Calculated properties

## wurtzite LaN (P6₃mc), temperature: 300, mass of: N, mass: 68.0
Boltzmann equation in the hybrid HSE06, with N's mass set to 68 results
κC/(κP + κC) at room temperature (phonon BTE, HSE06, mass substitution on one element): 0.60 %
relative contribution of four-phonon processes to the scattering of heat-carrying modes at room temperature, from the HSE06 Boltzmann transport equation with the atomic mass of one element modified: 4.2 %
50% heat accumulation mean free path Λ50 at room temperature from the Boltzmann transport equation (HSE06, mass substitution on one element): 29.9 nm
a-axis lattice thermal conductivity at room temperature (BTE, HSE06, atomic mass of one element modified): 13.84 W/mK
κL along b at room temperature (BTE, HSE06, one element's mass modified): 13.84 W/mK
c-axis lattice thermal conductivity κl at room temperature from Boltzmann transport with the HSE06 hybrid functional and a modified mass for one element: 18.11 W/mK

## Nd₂Si₂O₇ (C2/m), temperature: 300, mass of: Nd, mass: 88.9
Boltzmann equation in the hybrid HSE06, with Nd's mass set to 88.9 results
κC/(κP + κC) at room temperature (phonon BTE, HSE06, mass substitution on one element): 5.16 %
relative contribution of four-phonon processes to the scattering of heat-carrying modes at room temperature, from the HSE06 Boltzmann transport equation with the atomic mass of one element modified: 15.5 %
50% heat accumulation mean free path Λ50 at room temperature from the Boltzmann transport equation (HSE06, mass substitution on one element): 18.4 nm
a-axis lattice thermal conductivity at room temperature (BTE, HSE06, atomic mass of one element modified): 8.70 W/mK
κL along b at room temperature (BTE, HSE06, one element's mass modified): 4.31 W/mK
c-axis lattice thermal conductivity κl at room temperature from Boltzmann transport with the HSE06 hybrid functional and a modified mass for one element: 6.19 W/mK

## ordered BeSe₀.₅S₀.₅ (P4̄m2), temperature: 300, mass of: S, mass: 79.0
Boltzmann equation in the hybrid HSE06, with S's mass set to 79 results
κC/(κP + κC) at room temperature (phonon BTE, HSE06, mass substitution on one element): 0.05 %
relative contribution of four-phonon processes to the scattering of heat-carrying modes at room temperature, from the HSE06 Boltzmann transport equation with the atomic mass of one element modified: 8.3 %
50% heat accumulation mean free path Λ50 at room temperature from the Boltzmann transport equation (HSE06, mass substitution on one element): 134.9 nm
a-axis lattice thermal conductivity at room temperature (BTE, HSE06, atomic mass of one element modified): 119.68 W/mK
κL along b at room temperature (BTE, HSE06, one element's mass modified): 119.68 W/mK
c-axis lattice thermal conductivity κl at room temperature from Boltzmann transport with the HSE06 hybrid functional and a modified mass for one element: 113.25 W/mK

## Zn2GeS4 (I-42m), temperature: 300, mass of: S, mass: 79.0
Boltzmann equation in the hybrid HSE06, with S's mass set to 79 results
κC/(κP + κC) at room temperature (phonon BTE, HSE06, mass substitution on one element): 0.90 %
relative contribution of four-phonon processes to the scattering of heat-carrying modes at room temperature, from the HSE06 Boltzmann transport equation with the atomic mass of one element modified: 8.9 %
50% heat accumulation mean free path Λ50 at room temperature from the Boltzmann transport equation (HSE06, mass substitution on one element): 106.1 nm
a-axis lattice thermal conductivity at room temperature (BTE, HSE06, atomic mass of one element modified): 7.10 W/mK
κL along b at room temperature (BTE, HSE06, one element's mass modified): 7.10 W/mK
c-axis lattice thermal conductivity κl at room temperature from Boltzmann transport with the HSE06 hybrid functional and a modified mass for one element: 12.42 W/mK

## yttrium tungsten oxide (Y₆WO₁₂) (R3̄), temperature: 300, mass of: W, mass: 88.9
Boltzmann equation in the hybrid HSE06, with W's mass set to 88.9 results
κC/(κP + κC) at room temperature (phonon BTE, HSE06, mass substitution on one element): 13.09 %
relative contribution of four-phonon processes to the scattering of heat-carrying modes at room temperature, from the HSE06 Boltzmann transport equation with the atomic mass of one element modified: 9.7 %
50% heat accumulation mean free path Λ50 at room temperature from the Boltzmann transport equation (HSE06, mass substitution on one element): 38.0 nm
a-axis lattice thermal conductivity at room temperature (BTE, HSE06, atomic mass of one element modified): 3.63 W/mK
κL along b at room temperature (BTE, HSE06, one element's mass modified): 3.63 W/mK
c-axis lattice thermal conductivity κl at room temperature from Boltzmann transport with the HSE06 hybrid functional and a modified mass for one element: 4.76 W/mK

## ordered Sr₀.₂₅Ca₀.₇₅O (C2/m), temperature: 300, mass of: Sr, mass: 54.9
Boltzmann equation in the hybrid HSE06, with Sr's mass set to 54.9 results
κC/(κP + κC) at room temperature (phonon BTE, HSE06, mass substitution on one element): 4.00 %
relative contribution of four-phonon processes to the scattering of heat-carrying modes at room temperature, from the HSE06 Boltzmann transport equation with the atomic mass of one element modified: 10.0 %
50% heat accumulation mean free path Λ50 at room temperature from the Boltzmann transport equation (HSE06, mass substitution on one element): 27.2 nm
a-axis lattice thermal conductivity at room temperature (BTE, HSE06, atomic mass of one element modified): 9.67 W/mK
κL along b at room temperature (BTE, HSE06, one element's mass modified): 11.13 W/mK
c-axis lattice thermal conductivity κl at room temperature from Boltzmann transport with the HSE06 hybrid functional and a modified mass for one element: 8.70 W/mK

## scandium titanium oxide (Sc₂TiO₅) (Cmc2₁), temperature: 300, mass of: Ti, mass: 178.0
Boltzmann equation in the hybrid HSE06, with Ti's mass set to 178 results
κC/(κP + κC) at room temperature (phonon BTE, HSE06, mass substitution on one element): 7.00 %
relative contribution of four-phonon processes to the scattering of heat-carrying modes at room temperature, from the HSE06 Boltzmann transport equation with the atomic mass of one element modified: 6.0 %
50% heat accumulation mean free path Λ50 at room temperature from the Boltzmann transport equation (HSE06, mass substitution on one element): 57.9 nm
a-axis lattice thermal conductivity at room temperature (BTE, HSE06, atomic mass of one element modified): 9.15 W/mK
κL along b at room temperature (BTE, HSE06, one element's mass modified): 5.98 W/mK
c-axis lattice thermal conductivity κl at room temperature from Boltzmann transport with the HSE06 hybrid functional and a modified mass for one element: 7.00 W/mK

## Zn3Al2SeS5 (R3), temperature: 300, mass of: Se, mass: 200.6
Boltzmann equation in the hybrid HSE06, with Se's mass set to 200.6 results
κC/(κP + κC) at room temperature (phonon BTE, HSE06, mass substitution on one element): 1.83 %
relative contribution of four-phonon processes to the scattering of heat-carrying modes at room temperature, from the HSE06 Boltzmann transport equation with the atomic mass of one element modified: 8.2 %
50% heat accumulation mean free path Λ50 at room temperature from the Boltzmann transport equation (HSE06, mass substitution on one element): 252.4 nm
a-axis lattice thermal conductivity at room temperature (BTE, HSE06, atomic mass of one element modified): 7.12 W/mK
κL along b at room temperature (BTE, HSE06, one element's mass modified): 7.12 W/mK
c-axis lattice thermal conductivity κl at room temperature from Boltzmann transport with the HSE06 hybrid functional and a modified mass for one element: 6.79 W/mK